Computed values

the reaction Ni(tmeda)Cl* + Al(C2H5)3Cl* → Ni(tmeda)(C2H5)Cl* + Al(C2H5)2Cl* on Al-terminated NiAl(100), tmeda: tetramethylethylenediamine; harmonic transition-state theory on rev-vdW-DF2 (remark: this method missed its lab check on barriers; close to its periodic image, so may depend on the cell's size; a much lower path may exist; only an estimate, as no saddle converged; further bonds break past the saddle); log10 of the forward rate constant in s⁻¹ (200 °C, per site at unit coverages) -17.6; log10 of the forward rate constant in s⁻¹ (300 °C, per site at unit coverages) -12.6; log10 of the forward rate constant in s⁻¹ (400 °C, per site at unit coverages) -9.1
reaction Ru(cymene)(tmm)* → Ru(cyclo[C(CH(CH3)2)CHCHC(CH2)CHCH])(tmm)* + H* on Ru(0001) precovered with 3.8 NH per nm², 1.59 nm² cell, cymene: p-cymene, tmm: trimethylenemethane; harmonic transition-state theory on r2SCAN+rVV10//rev-vdW-DF2 (remark: the same calculation in rev-vdW-DF2 missed its lab check on clean surfaces' barriers; may be too fast, as any rise to the separated fragments isn't counted); log10 of the forward rate constant in s⁻¹ (200 °C) 11.4; log10 of the forward rate constant in s⁻¹ (300 °C) 11.7; log10 of the forward rate constant in s⁻¹ (400 °C) 11.9
loss of one Cl atom from adsorbed BCl2 to the Rh(100) surface, leaving BCl* and Cl*; harmonic transition-state theory on RPBE//rev-vdW-DF2 (remark: no saddle was found on the path); log10 of the forward rate constant in s⁻¹ (200 °C) 11.5; log10 of the forward rate constant in s⁻¹ (300 °C) 11.9; log10 of the forward rate constant in s⁻¹ (400 °C) 12.3; log10 of the backward rate constant in s⁻¹ (300 °C, per site at unit coverages) 1.6